1. mullite-type Bi2Al4O9: PBE (remark: doubtful: it includes the strain energy of another functional's geometry) formation energy -2.4 eV atom⁻¹
2. MgZr [R-3m], (11-20) facet, 10.6 Å thick layer: LDA (remark: doubtful: it includes the strain energy of another functional's geometry) specific surface energy 1.5 J m-2
3. NbTiGe2 [Cmmm], (010) surface, 9.5 Å film: r2SCAN calculated energy gap 0.0 eV
4. Lu2HgS4 [Fd-3m]: HSEsol calculated energy gap 1.2 eV
5. Hf3ZrTi4Si8 [Pm], neutral Ti vacancy (site 1 of 4), 32-atom cell, from the pure elements: PBEsol energy of formation 3.5 eV
6. AlIn3Ga2As6 [P1]: PET-OMat-S+D3(BJ) (machine-learned potential) polycrystalline longitudinal elastic wave velocity vl 4.399 km/s, vt (polycrystal) 2.395 km/s, Debye temperature ΘD from the average sound velocity 270.0 K
7. ordered Hf0.75Ti0.25SSe [P3m1], neutral vacancy on the selenium sublattice (V_Se) (site 1 of 4), 48-site supercell, all Δμ = 0 relative to the elemental phases: PBE+D3(BJ) (remark: doubtful) energy of formation 3.6 eV
8. SbVN2Cl2 [R3m]: PBE+D3(BJ) length of lattice vector a 3.494 Å, cell parameter along the c axis 27.63 Å, calculated density 4.632 g/cm^3, average nearest-neighbor distance ⟨dNN⟩ 2.244 Å, mean interlayer spacing ⟨d⟩ 9.211 Å
9. Cu2Sb-type MnAlGe [P4/nmm], neutral Al vacancy, 24-atom cell: r2SCAN D(E) averaged from about 0.4 eV below to about 0.4 eV above EF 0.408 states/eV per atom, electron spin polarization in an energy window around EF 0.26 %, total spin moment per cell 17.64 μ_B, largest single-site spin moment (m_max) 2.432 μ_B
10. ordered Cd0.5Zn0.5SnO3 [R3], bismuth replacing tin (Bi_Sn) (site 1 of 2), substituted fraction x = 1/8: PBEsol total spin moment per cell 0.925 μ_B, largest single-site spin moment (m_max) 0.144 μ_B
11. P-AuBr, 2D form, thickness of 5 layers: rSCAN ionisation energy 5.6 eV
12. ZrTiTaN3 [P3m1], tungsten replacing tantalum (W_Ta), substituted fraction x = 1/4: PBEsol length of lattice vector a 3.082 Å, cell parameter along the c axis 7.634 Å, mean distance between the dopant and its 6 nearest neighbours 2.192 Å, change in cell volume per atom -0.260 %
13. SnSi2Ge3 [Pmn2_1], (100) facet, slab thickness 4.1 Å, H-passivated: HSE06@PBE calculated minimum vertical band gap 2.736 eV
14. Ge2SiC [P3m1]: PBEsol length of lattice vector a 3.495 Å, cell parameter along the c axis 12.05 Å, calculated density 4.828 g/cm^3, average nearest-neighbor distance ⟨dNN⟩ 2.106 Å, minimum nearest-neighbour distance 1.897 Å
15. Si6Sn3Ge2C [P3]: PBE (remark: doubtful: it includes the strain energy of another functional's geometry) Si2SnGe–Si2SnC mixing energy (P31m endmembers as reference) 31.10 meV atom⁻¹
16. ordered LiAgSnSb0.5As1.5 [Fmm2]: PBE+D3 cell volume per atom 24 Å^3/atom
17. Fe2CoNi [Pmmm], (110) surface, 6.2 Å film: PBE D(E) averaged from about 0.2 eV below to about 0.2 eV above EF 0.920 states/eV per atom, electron spin polarization in an energy window around EF -70.59 %, largest single-site spin moment (m_max) 2.867 μ_B
18. NaNbSeS [P-6m2], (11-20) facet, 8.5 Å thick layer: LDA (remark: doubtful: the gap is so narrow that the bands may be crossed or inverted) calculated minimum vertical band gap 0.178 eV
19. fluorite CaF2: LDA calculated energy gap 7.4 eV; vs lab value: band gap = 11.92 eV
20. ordered Ta0.5Nb0.5O2 [Pmmm]: BLYP D(E) averaged from about 0.4 eV below to about 0.4 eV above EF 0.426 states/eV per atom
21. ScSb3SeTe5 [Cm], 2D form, thickness 1 layer: PBE+D3(BJ) (remark: doubtful) ionisation energy 4.7 eV
22. TiSi [Cmmm]: r2SCAN D(E) averaged from about 0.4 eV below to about 0.4 eV above EF 0.526 states/eV per atom
23. Ba2CaPbTi4O12 [I4mm]: RPBE (remark: doubtful: it includes the strain energy of another functional's geometry) BaPbTi2O6–BaCaTi2O6 mixing energy (P4mm endmembers as reference) 1.491 meV atom⁻¹
24. hcp Mg [P6_3/mmc]: LDA (remark: doubtful) mean Fermi velocity ⟨vF⟩ 9.374 10⁵ m/s
25. beta-Sn3N4, (10-10) facet, 7.6 Å thick layer: PBEsol work function Φ 5.9 eV
26. beta-MoB2 [R-3m], (11-20) facet, 4.5 Å thick layer: PBE work function Φ 4.9 eV
27. WMoTe4 [Pm], sheet, 2 layers: PBE+D3(BJ) D(E) averaged from about 0.2 eV below to about 0.2 eV above EF 0.233 states/eV per atom
28. AuZn [R-3m]: PBE D(E) averaged from about 0.4 eV below to about 0.4 eV above EF 0.293 states/eV per atom
29. Li3Ga2 [R-3m], neutral vacancy on the gallium sublattice (V_Ga), supercell of 35 atoms: SCAN D(E) averaged from about 0.4 eV below to about 0.4 eV above EF 0.241 states/eV per atom
30. ordered Sc0.5Ga0.5N [R-3m], carbon replacing nitrogen (C_N), substituted fraction x = 1/14: PBEsol (remark: doubtful: it includes the strain energy of another functional's geometry) substitution energy E_sub 3.7 eV
31. orthorhombic CrB, neutral hydrogen in an interstitial position (H_i), 24-atom host supercell, Cr-rich regime: revTPSS (remark: doubtful: it includes the strain energy of another functional's geometry) energy of formation 1.2 eV
32. Si2N2O, thin (110)-oriented layer, ca. 9 Å thick, outermost nitrogen exchanged for antimony: PBE ionisation energy 4.9 eV